Calculated properties

Formula, Space group, Case, Functional, Remark, Result
"initially bare TiN(100), after 2.8 exchanges per nm² of N for 3 Cl", -, "one impact of a neutral 25 eV Ar atom, incident along the normal, aimed at a point 0.1 Å from the highest Ti atom, on a line that passes 0.10 Å from Ti at the top and 0.09 Å from N 1.9 Å below the top, slab at 0 K, depths below the host's highest atom, negative above it", r2SCAN molecular dynamics, "one trajectory, not a mean", potential energy gained by the system at time 1.2 fs -0.02 eV; potential energy gained by the system at time 7.1 fs -0.05 eV; potential energy gained by the system at time 13 fs 0.00 eV; potential energy gained by the system at time 18.9 fs 0.83 eV; potential energy gained by the system at time 26.2 fs 11.06 eV; potential energy gained by the system at time 28.8 fs 16.01 eV
V/Cu(110) (single adatom), -, -, transition-state theory on r2SCAN+rVV10, "this method missed its lab check on barriers; the adatom is metastable, as it's lower once it enters or rearranges the surface", per-path rate constant for hopping in the lowest-barrier direction at 25 °C 4.5e+09 s⁻¹; per-path rate constant for hopping in the lowest-barrier direction at 100 °C 1.6e+10 s⁻¹; per-path rate constant for hopping in the lowest-barrier direction at 250 °C 6.6e+10 s⁻¹
amorphous phase of In-Ga-Zn-O with 2:1:1 cation stoichiometry, -, "In atom (bonded to 5 O; 2.82 Å from the defect) at interstitial H (charge -1; as a hydroxyl; nearest metals In at 2.4 Å, Ga at 2.5 Å, In at 2.8 Å, In at 2.8 Å and In at 3.2 Å)", DFT-r2SCAN, "not checked against measurements; a learned potential made the glass; it may ionize in a larger cell; metals trap two of the electrons, and in HSE06 such forms are almost never as stable as charge +1; includes a lasting rearrangement of the glass; without the cell's charged background, about 0.2 eV higher per unit of positive charge; with the core hole its sign may differ", In 1s BE shift (initial state only) vs. mean In BE of the defect-free film 0.30 eV; defect-induced initial-state shift in the In 1s binding energy of the same atom 0.08 eV
the aqueous cleavage of the Ge-Ge bond of GeH2(OH)-GeH3 (a cluster model of germanium) by acid hydrolysis with H3O⁺, -, "3 further explicit waters, etchant at 1 mol/L, direct path with no adduct", ωB97M-V/SMD//B3LYP-D4, "this method missed its lab check; probably too high, as the hydronium must stay beside the bond; ωB97M-V's barriers for Ge and SiGe are far above those from measured etch rates", "contribution of the gas-phase electronic energy to Δ‡G at T = 25 °C 224.8 kJ/mol; ΔΔG‡_solv (continuum model, 25 °C) -94.8 kJ/mol; zero-point correction to the Gibbs free energy barrier at 25 °C -2.0 kJ/mol; thermal enthalpy correction to ΔG‡ (excluding ZPE) at 25 °C -2.7 kJ/mol; entropic contribution (−TΔS‡) to the Gibbs free energy of activation at 25 °C 55.4 kJ/mol"
OH⁻-induced Si–H bond rupture in Si(SiH3)2(OH)-H (a molecular model of silicon) in aqueous media, -, "3 further explicit waters, etchant at 1 mol/L, associative path", ωB97M-V/C-PCM//B3LYP-D4, "this method missed its lab check; in ωB97M-V/SMD it lies below a neighboring minimum, so is no barrier from that side", free energy of the H-transfer transition state TS3 relative to the isolated reactants at 25 °C 18.7 kJ/mol
HfO2, Pca21, "F on O's site next to interstitial H, charge -1, spin 1/2, on the O site with 3 Hf at a mean 2.10 Å, about C1 symmetry, nucleus: Hf with 7 O at 2.03 to 2.26 Å, 5.88 Å from the atom with the most spin", PBEsol on HSE06 geometries, "hardly checked against measurements for such a metal; this charge is never the stable one; the electron may be partly the host's own; the orbital term is left out, and may be large; the isotropic part lacks core polarization", A_iso(¹⁷⁷Hf) 27.9 MHz; axial part (A∥ − A_iso)/2 of the ¹⁷⁷Hf hyperfine tensor 0.49 MHz
W self-diffusion along the coincidence interface of W(110) with Al-terminated α-Al2O3(0001), -, "matched at 11:4 surface cells, rotated by 7.1°, Al2O3 strained by 3% and -3.4%", DFT-r2SCAN, this method missed its lab check; an idealized interface; the cell's two interfaces act on each other across the thin layer, energy barrier for tungsten-vacancy migration parallel to [-111] 2.76 eV; energy barrier for tungsten-vacancy migration parallel to [1-12] 2.76 eV
pristine Ru(0001), -, "band of the symmetric C-H stretch of CH3 bonded to Si (one mode per cell) at the reacting site after the step SiMe3* → SiMe2* + Me* (earlier: SiMe3(NMe2) dissociates at its bond to NMe2), 1.0 nm² cell", r2SCAN+rVV10, such values missed their lab check in r2SCAN+rVV10; the product may have lower forms, harmonic normal-mode frequency 3003 cm-1; Morse-estimated fundamental ν_01 2874 cm-1; harmonic wavenumber after deuteration (H → D) 2156 cm-1
CH3* → CH2* + H* step on the (101) face of Al/Cu-terminated θ-CuAl2, -, -, rev-vdW-DF2, -, "C-H bond length in the transition state (breaking bond) 1.92 Å; ν_imag of the transition state (magnitude, slab frozen) 881 cm-1; net charge on the adsorbate at the saddle point (Bader partitioning) -1.05 e; ZPE correction to the forward barrier -0.14 eV"
monoclinic zirconia, -, "fluorine incorporated on the oxygen sublattice next to scandium incorporated on the zirconium sublattice, charge +1, spin 1/2, on the O site with 3 Zr at a mean 2.09 Å, about C1 symmetry, nucleus: Zr with 7 O at 2.04 to 2.26 Å, 2.26 Å from the atom with the most spin", DD-PBE0 on HSE06 geometries, -, ⁹¹Zr nuclear quadrupole coupling constant (NQCC) -36.1 MHz; integrated spin magnetization in the atom's Voronoi volume -0.013 electrons
amorphous SiO2 surface with 4.1 OH groups per nm², -, "band of the O-H stretch of hydrogen-bonded OH bonded to Si (one mode per cell) at the reacting site after the step O-H* + O-MoOCl3* → (O)2MoOCl2* + HCl (earlier: MoOCl4 binds at O-H and loses Cl as HCl), 1.5 nm² cell", rev-vdW-DF2, "such values missed their lab check in r2SCAN+rVV10; one small patch, and a learned potential made the glass; the product may have lower forms", harmonic normal-mode frequency 3372 cm-1
amorphous ternary oxide containing indium and gallium in a mole ratio of 2 to 1, -, "O atom (bonded to 2 In and 1 Ga; 2.98 Å from the defect) at an O vacancy holding one H (charge +1; as H on metal; the missing O was bonded to 1 In and 2 Ga; nearest metals Ga at 1.9 Å, Ga at 2.5 Å, In at 2.6 Å, In at 2.9 Å and Ga at 3.6 Å)", LAK on r2SCAN geometries, such values missed their lab check; a learned potential made the glass, ¹⁷O QCC (C_Q) 3.86 MHz
bare Ta(110) surface, -, "reaction CCTBA → CO* + C11H10Co2O5* (dissociative adsorption), 1.23 nm² cell", rev-vdW-DF2//r2SCAN+rVV10, not checked against measurements, adsorption energy before reaction (negative if bound) -8.81 eV; energy change on going from the separated reactants to the product -8.75 eV
amorphous In-Ga-Zn oxide (In:Ga:Zn = 3:2:1), -, "O atom (bonded to 2 In and 1 Ga; to 3 In and 1 Ga without the defect; 3.27 Å from the defect) at an O vacancy (charge 0; the missing O was bonded to 4 In; nearest metals In at 1.7 Å, In at 2.1 Å, In at 2.1 Å, In at 2.3 Å and Ga at 3.3 Å)", DFT-r2SCAN, not checked against measurements; a learned potential made the glass; with the core hole its sign may differ, O 1s BE shift (initial state only) vs. mean O BE of the defect-free film 0.29 eV; defect-induced initial-state shift in the O 1s binding energy of the same atom -0.01 eV
silicon (Si), -, "substitutional bismuth next to substitutional platinum, charge 0, spin 1/2, about Cs symmetry, nucleus: Si with 3 Si at 2.32 to 2.35 Å and 1 Pt at 2.33 Å, 2.33 Å from the atom with the most spin", r2SCAN on HSE06 geometries, "the ground state is unsure; rough, as it's sensitive to the k-mesh; the isotropic part lacks core polarization", isotropic HFCC of ²⁹Si -4.56 MHz; anisotropic HF interaction constant b for ²⁹Si (defined by A∥ = a + 2b) -7.00 MHz
adsorbate-free GaN(10-10), -, "etch step CCl4(g) → CCl3 (on 2 Ga) + Cl (on 1 Ga), where the CCl3 is held only through its Cl, with no bond from its C to the surface (CCl4 breaking its C-Cl bond), 0.99 nm² cell", r2SCAN+rVV10, -, HOMO level of the slab before the etch step (E_vac = 0) -5.87 eV; lowest unoccupied level of the slab relative to the vacuum level before reaction -3.95 eV
the reaction SiH3CH3* → CH3* + SiH3* on Si-terminated tetragonal MoSi2(112) precovered with 4.0 N(CH3)2 per nm², -, 1.24 nm² cell, harmonic transition-state theory on r2SCAN+rVV10//rev-vdW-DF2, "the same calculation in rev-vdW-DF2 missed its lab check on clean surfaces' barriers; the barrier may be too low, as DFT didn't follow the whole path", "lg(k_fwd/s⁻¹) at 200 °C -7.1; lg(k_fwd/s⁻¹) at 300 °C -3.6; lg(k_fwd/s⁻¹) at 400 °C -1.1; log10 of the reactive sticking probability at 300 °C, assuming no blocking by the layer -16.2"
ZnSe (F-43m) at a substitutional N doping level of 3.4×10²⁰ cm⁻³ (Se-site dopant fraction x = 1.56%), -, "periodic array of neutral dopants, at the undoped r2SCAN lattice, no spin-orbit coupling", TASK on r2SCAN geometries, not checked against measurements, "hole–dopant coupling strength (RMS matrix element × cell volume, Δk = 0.48 Å⁻¹, 0.13 eV from the VBM) 18 eV Å³"
a-SiO2/a-InGaZnO4 stack, -, "O vacancy (charge 0; 2.2 Å into the amorphous InGaZnO4 from the interface; nearest its centre are Ga at 1.6 Å, Zn at 1.6 Å and Zn at 1.7 Å) in a stack", PBEsol on HSE06 geometries, atoms' shifts narrowly missed their lab check; one small model of the interface, initial-state O 1s XPS shift produced by the defect at a single atomic site 3.6 Å from its center 0.00 eV; initial-state In 3d XPS shift produced by the defect at a single atomic site 3.6 Å from its center 0.09 eV; initial-state In 3d XPS shift produced by the defect at a single atomic site 3.7 Å from its center -0.06 eV; initial-state Zn 2p XPS shift produced by the defect at a single atomic site 3.8 Å from its center 0.06 eV
cubic rocksalt (B1) AlN with 25% dysprosium substitution on the cation sublattice, -, "stress-free, one quasi-random Al36Dy12N48 cell", DFT (LDA), the same calculation in r2SCAN+rVV10 missed its lab check, energy above the wurtzite phase 276.6 meV per formula unit
the reaction CH3OH* + I* → CH3O* + HI* on Mo(111), -, -, r2SCAN+rVV10//rev-vdW-DF2, not checked against measurements, energy of reaction with all species adsorbed separately 1.42 eV
the aqueous cleavage of the Si-N bond of SiF3-NHSi(CH3)3 (a cluster model of SiCN) by water, -, "3 further explicit waters, in pure water, associative path", PBE0-D3(BJ)/SMD//B3LYP-D4, "this method missed its lab check; rough, as its top isn't a saddle; ωB97M-V's Si-N barriers are far below those from measured etch rates", activation free energy at 25 °C (largest rise from the reactants or any earlier minimum) 30.4 kJ/mol; lg(k/s⁻¹) per bond from Eyring theory in pure H2O at 25 °C 7.5
rutile (titanium dioxide), -, "technetium incorporated on the titanium sublattice, charge +1, spin 1, about C2 symmetry, nucleus: Ti with 6 O at 1.93 to 1.99 Å, 3.58 Å from the atom with the most spin, mean of 2 alike", DD-PBE0 on HSE06 geometries, not checked against measurements, nuclear quadrupole coupling constant C_Q of ⁴⁷Ti -16.9 MHz
the reaction BF2* → BF* + F* on Rh(100), -, -, optB88-vdW//rev-vdW-DF2, not checked against measurements, energy of reaction with all species adsorbed separately 0.19 eV